Zr$_3$TeO$_8$ [Pca2$_1$, No. 29], (010) slab by DFT (r2SCAN) -> γ$_{surf}$ 0.10 J m-2
LuZr$_2$Pt$_3$Sn$_2$Bi [Imm2, No. 44], (051) slab by DFT (r2SCAN) (remark: may be polar) -> γ$_{surf}$ 1.61 J m-2
NaMgAl6Te10 [P1], (1-10) surface by r2SCAN+rVV10 -> γ$_{surf}$ 0.30 J m-2
MgPt$_3$ [I4/mmm, No. 139], (110) slab by r2SCAN+rVV10 -> γ$_{surf}$ 2.18 J m-2
half-Heusler HfIrBi [F-43m], (111) surface by DFT (r2SCAN) -> γ$_{surf}$ 1.61 J m-2
NiB [Cmcm], (010) surface, no spin by DFT (r2SCAN) -> γ$_{surf}$ 1.96 J m-2
Sc$_4$Ge$_3$ [I-43d, No. 220], (100) slab by DFT (r2SCAN) -> γ$_{surf}$ 1.40 J m-2
TaFeIr$_2$Al$_2$ [P-3m1, No. 164], (10-10) slab by DFT (r2SCAN) -> γ$_{surf}$ 2.27 J m-2
In$_2$SnO$_5$ [C2/c, No. 15], (001) slab by DFT (r2SCAN) -> γ$_{surf}$ 1.40 J m-2
TiRh$_2$Cu [P4$_2$/mmc, No. 131], (113) slab by DFT (r2SCAN) -> γ$_{surf}$ 2.35 J m-2
La$_4$Au$_9$Ga$_{24}$ [C2/m, No. 12], (010) slab by DFT-PBEsol -> γ$_{surf}$ 0.76 J m-2
Li$_4$Ca$_3$Si$_2$N$_6$ [C2/m, No. 12], (010) slab by r2SCAN+rVV10 -> γ$_{surf}$ 1.28 J m-2
K2TaVN4 [Pbca], (001) surface by DFT (r2SCAN) -> γ$_{surf}$ 1.45 J m-2
Y$_6$MoSb$_2$ [P-62m, No. 189], (11-21) slab by DFT (r2SCAN) -> γ$_{surf}$ 1.13 J m-2
Cr$_4$ZrN$_5$ [C2/m, No. 12], (101) slab by DFT (r2SCAN) -> γ$_{surf}$ 1.52 J m-2
Zr$_{30}$In$_4$BCBi$_{18}$ [P31m, No. 157], (0001) slab by DFT (r2SCAN) -> γ$_{surf}$ 1.01 J m-2
Hf$_2$Zr$_4$SiBr$_{12}$ [P-1, No. 2], (010) slab by r2SCAN+rVV10 -> γ$_{surf}$ 0.21 J m-2
ZrWCo4 [F-43m], (211) surface by DFT (r2SCAN) -> γ$_{surf}$ 2.65 J m-2
Li$_5$Bi$_4$S$_9$ [I4/mmm, No. 139], (310) slab by r2SCAN+rVV10 -> γ$_{surf}$ 0.39 J m-2
Cd$_{20}$PdSe$_{21}$ [C2/m, No. 12], (111) slab by DFT (r2SCAN) -> γ$_{surf}$ 0.38 J m-2
GdHS [P-6m2], (20-21) surface by DFT (r2SCAN) -> γ$_{surf}$ 1.17 J m-2
YScS$_3$ [Pnma, No. 62], (121) slab by DFT (r2SCAN) -> γ$_{surf}$ 0.73 J m-2
CaNbO$_3$ [Pnma, No. 62], (111) slab by DFT (r2SCAN) -> γ$_{surf}$ 1.50 J m-2
Sb [P-3m1, No. 164], (0001) slab by r2SCAN+D4 -> γ$_{surf}$ 0.14 J m-2
Zr$_2$Co$_2$Ga$_3$Al$_7$ [Pma2, No. 28], (102) slab, treated as non-magnetic by DFT (r2SCAN) -> γ$_{surf}$ 1.46 J m-2
TaNbC [P3m1], (0001) surface by DFT (r2SCAN) -> γ$_{surf}$ 2.88 J m-2
WIrPt$_2$ [I-4m2, No. 119], (114) slab by DFT (r2SCAN) -> γ$_{surf}$ 2.49 J m-2
LiCa$_6$LaTi$_8$O$_{24}$ [Pm, No. 6], (100) slab by DFT (r2SCAN) -> γ$_{surf}$ 1.18 J m-2
ZnAl$_2$Te$_2$Se$_2$ [C2, No. 5], (011) slab by r2SCAN+rVV10 (remark: may be polar) -> γ$_{surf}$ 0.54 J m-2
PbCdBr$_4$ [P2/c, No. 13], (101) slab by r2SCAN+rVV10 -> γ$_{surf}$ 0.27 J m-2
Mn8Co13As8 [I-4m2], (101) surface by DFT (r2SCAN) -> γ$_{surf}$ 1.57 J m-2
RbKTa$_2$Te$_2$O$_{12}$ [Imm2, No. 44], (101) slab by DFT (r2SCAN) (remark: may be polar) -> γ$_{surf}$ 1.22 J m-2